Computed values

| Crystal | Space group | Case | Method | Remark | Result |
|---|---|---|---|---|---|
| CoPt5 | P-62m, hexagonal | - | HSE03 | doubtful: the run may have ended in a false, metastable or unconverged electronic or spin state | density of states N(E) averaged over approximately EF ± 0.2 eV 0.800 states/eV per atom; spin polarization ratio near the Fermi energy -62.51 %; maximum local spin moment 2.526 Bohr magnetons |
| Sr2Au3Ge | R-3m | -1.5% biaxial strain in the (0001) plane | DFT (PBEsol) | - | density of states N(E) averaged over approximately EF ± 0.2 eV 0.433 states/eV per atom; strain energy per atom 4.256 meV/atom; half-trace of the in-plane stress tensor (compression negative) -2.076 GPa |
| InZrAg | P63/mmc, hexagonal | - | hybrid DFT (HSE06) | - | density of states N(E) averaged over approximately EF ± 0.2 eV 0.576 states/eV per atom; shear modulus (VRH average) 54.48 GPa; Hill Young's modulus EH 138.7 GPa; C11 195.8 GPa; C12 71.17 GPa; C13 59.93 GPa |
| CaAu2In | Fm-3m, cubic | - | HISS+SOC | - | density of states N(E) averaged over approximately EF ± 0.2 eV 0.299 states/eV per atom; avg. Fermi velocity vF 12.21 10⁵ m/s |
| Hf2PS2 | R-3m, rhombohedral | - | DFT (LDA) | - | density of states N(E) averaged over approximately EF ± 0.2 eV 0.312 states/eV per atom |
| Zr4RhCu | Cmmm | - | HSE03+SOC | - | density of states N(E) averaged over approximately EF ± 0.2 eV 0.479 states/eV per atom |
| NiInAs | P4/nmm, tetragonal | - | GAM | - | density of states N(E) averaged over approximately EF ± 0.2 eV 0.447 states/eV per atom |
| Sr2CuO3 | Immm, orthorhombic | -1% isotropic strain within the (010) plane | rMS-RPBEl | - | density of states N(E) averaged over approximately EF ± 0.2 eV 0.116 states/eV per atom; strain energy per atom 2.015 meV/atom; half-trace of the in-plane stress tensor (compression negative) -1.901 GPa |
| Sr5Ga | P4/mmm, tetragonal | at the lattice parameters of Ca5Ga | HISS | - | density of states N(E) averaged over approximately EF ± 0.2 eV 0.606 states/eV per atom |
| Y2BiO2 | I4/mmm | - | r2SCAN-L | - | density of states N(E) averaged over approximately EF ± 0.2 eV 0.126 states/eV per atom |
| HfZrMoPt | P4mm, tetragonal | - | DFT (PBEsol) | - | density of states N(E) averaged over approximately EF ± 0.2 eV 0.675 states/eV per atom; avg. Fermi velocity vF 3.822 10⁵ m/s; shear modulus (VRH average) 64.40 GPa; Hill Young's modulus EH 172.9 GPa; C11 279.7 GPa; C12 150.2 GPa |
| MoPt4 | I4/m, tetragonal | +0.5% isotropic strain within the (001) plane | BLYP | - | density of states N(E) averaged over approximately EF ± 0.2 eV 0.909 states/eV per atom |